When the reaction Rh(EtCp)(chd)* → Rh(EtCp)* + chd* on Rh(111) (chd: 1,3-cyclohexadiene) is calculated with optB88-vdW//rev-vdW-DF2 (remark: the same calculation in rev-vdW-DF2 missed its lab check; a much lower path may exist; DFT didn't follow the whole path), the activation energy from the adsorbed reactant is 2.00 eV and the transition-state energy relative to the gas-phase reactant is 0.48 eV.
We ran r²SCAN+rVV10//rev-vdW-DF2 on the dissociation of adsorbed CCHCHCHC into adsorbed CHCHC and CHC on the Si-terminated TaSi2(10-12) surface (remark: the same calculation in rev-vdW-DF2 missed its lab check; the surface itself rearranges) and found that its activation energy from the adsorbed reactant is 0.86 eV.
When Ir(acac)(CO)2* → Ir(CO)2* + acac* on Ir(111) (acac: acetylacetonate) is calculated with rev-vdW-DF2 (remark: this method missed its lab check; a much lower path may exist; DFT didn't follow the whole path), the activation energy from the adsorbed reactant is 1.16 eV and the transition-state energy relative to the gas-phase reactant is -1.83 eV.
When the reaction RuO4* → RuO3* + O* on Al-terminated RuAl(100) precovered with 2.8 CH3 per nm² (1.07 nm² cell) is calculated with RPBE//rev-vdW-DF2 (remark: the surface itself rearranges; the barrier may be too high, as the path starts above the reactants' lowest state), the activation energy from the adsorbed reactant is 0.91 eV.
We ran RPBE//rev-vdW-DF2 on the loss of one H atom from adsorbed CH2CHCHC to the Mo(110) surface, leaving CHCHCHC* and H* and found that its activation energy from the adsorbed reactant is 0.35 eV.
We ran rev-vdW-DF2 on the dissociation of adsorbed CH3CH2CHC into adsorbed CH3CHCHC and adsorbed H on the Si-terminated (021) surface of C49-TiSi2 (indexed with a < c < b) (remark: this method missed its lab check) and found that its activation energy from the adsorbed reactant is 0.86 eV.
We ran RPBE//rev-vdW-DF2 on Si2Cl6* → SiCl2SiCl3* + Cl* on Si-precovered Ni/Si-terminated NiSi(111) (2.6 Si/nm²) (1.16 nm² cell) (remark: the reactant is unbound in this method, so this means little) and found that its activation energy from the adsorbed reactant is 0.78 eV.
We ran r²SCAN+rVV10//rev-vdW-DF2 on the dissociation step *CHCO → *CH + *CO on the (0001) facet of Co (remark: the same calculation in rev-vdW-DF2 missed its lab check) and found that its activation energy from the adsorbed reactant is 0.66 eV.